crystal	system	functional	shortest bond length from Cu to the ligand's phosphoryl O [Å]	longest bond length from Cu to the ligand's phosphoryl O [Å]	shortest bond length from Cu to water [Å]	longest bond length from Cu to water [Å]
uncharged aqueous species [Cu(C2H6O7P2)(H2O)3]	square pyramidal, doublet, ligand bound by 2 phosphoryl O, protonated at alcohol O and phosphoryl O ×2; ligand, in any protonation state: 1-hydroxyethane-1,1-diphosphonate	B3LYP-D4/C-PCM with no outer waters	1.948	1.963	2.021	2.304